According to r²SCAN, K5AgO2Te (P4/mmm) has a computed smallest direct gap of 1.885 eV.
Experimentally, unstrained SnS2 (CdI2 type, P-3m1) has a smallest direct gap of 2.88 eV (single crystal, forbidden direct transitions, optical absorption). At the SCAN level, SnS2 (P21/c) (-1% biaxial strain in the (100) plane) shows a computed smallest direct gap of 2.345 eV.
According to SCAN0, CH4N2Se (P21/c) has a computed smallest direct gap of 5.755 eV.
At the GW (G₀W₀@PBE) level, InGaAlP3 (P3m1) shows a computed smallest direct gap of 1.830 eV.
According to r2SCANh, CSe2 (Cmce) has a computed smallest direct gap of 2.821 eV.
At the HSE level, Zn2PbSe4 (I-4) (constrained to the Zn2SnSe4 lattice) shows a computed smallest direct gap of 0.873 eV.
At the DFT-LDA level, LaTlS2 (R-3m) shows a computed smallest direct gap of 2.172 eV.
At the DFT-LDA level, Mg2RuH6 (Fm-3m) (+2% strain along the [111] axis, no transverse cell relaxation) shows a computed smallest direct gap of 2.963 eV.
According to B3LYP, 3R delafossite YCuO2 (+2% biaxial strain parallel to (0001)) has a computed smallest direct gap of 4.513 eV.
At the HSE06@PBE level, Mo4SSe3Te4 (Cm) ([010]–[100] shear strain: +1.2%) shows a computed smallest direct gap of 1.367 eV.
According to HISS, Ba2Sc3GaO8 (P3) has a computed smallest direct gap of 5.643 eV.
According to vdW-DF-cx, bromoform (CHBr3) (P63) (under 8 GPa pressure) has a computed smallest direct gap of 3.250 eV.
According to GGA-PBEsol, Sr4MgTe5 (I4/mmm) has a computed smallest direct gap of 1.401 eV.
At the r²SCAN level, Mg2Cd2S2TeSe (Pm) shows a computed smallest direct gap of 1.714 eV.
According to r²SCAN, Cs2TlAlCl6 (Fm-3m) has a computed smallest direct gap of 4.693 eV.
As measured, Xe (solid, Fm-3m) has a band gap of 9.3 eV (55 K). According to vdW-DF3-opt2, Xe (P63/mmc) has a computed smallest direct gap of 5.949 eV.
According to HSE06+D3(BJ), GeI3F (Pnma) (under 4.5 GPa pressure) has a computed smallest direct gap of 2.501 eV and a directionally averaged hole effective mass (harmonic mean) of 0.645 m₀.
According to LAK, BaAgPO4 (P-42c) has a computed smallest direct gap of 2.678 eV.
At the HSE level, Y2InGaAl3P7 (Cm) shows a computed smallest direct gap of 2.022 eV.
At the HSE level, Sc4AlSiNO8 (P21/c) shows a computed smallest direct gap of 5.337 eV, a VRH shear modulus G of 74.83 GPa, a Hill Young's modulus EH of 194.9 GPa, a ν_VRH of 0.302, a longitudinal acoustic velocity (polycrystalline average) of 8.522 km/s and a polycrystalline shear wave velocity of 4.535 km/s.
According to r2SCANh, Cd3Hg3S2Te4 (P3m1) has a computed smallest direct gap of 0.189 eV.
According to vdW-DF-cx, Li2SnGeS4 (Cm) has a computed smallest direct gap of 2.093 eV.
According to GW (G₀W₀@r2SCAN), Sn3SiS4Se4 (P2/m) has a computed smallest direct gap of 1.866 eV.
At the HSE06+D3 level, CS2 (Pbcn) shows a computed smallest direct gap of 4.107 eV and a directionally averaged hole effective mass (harmonic mean) of 1.371 m₀.
At the GGA-PBEsol level, B6AlPSb6 (Imm2) shows a computed smallest direct gap of 0.841 eV.
According to DFT-LDA, Zn5HgSe3Te3 (P3m1) (under 0.5 GPa pressure) has a computed smallest direct gap of 0.204 eV.
At the HSE06+D3 level, AlCl2Br (C2/m) shows a computed smallest direct gap of 5.981 eV.
At the r2SCAN+SOC level, La2CCl2 (P-3m1) shows a computed smallest direct gap of 0.696 eV.
According to HSE, SrPbZn2O2S2 (P3m1) (+2.4% strain along the [11-20] axis, no transverse cell relaxation) has a computed smallest direct gap of 3.309 eV and an optical transition energy (median) of 6.943 eV.
At the HSE level, Ca2LaNbO6 (P21/c) (-0.5% strain applied along the [001] axis) shows a computed smallest direct gap of 5.056 eV.
According to HSE, Rb2KAs (P63/mmc) has a computed smallest direct gap of 0.597 eV.
According to HSE, BaSrTl2I6 (R3) has a computed smallest direct gap of 4.381 eV, a directionally averaged hole effective mass (harmonic mean) of 0.946 m₀ and an optical transition energy (median) of 6.662 eV.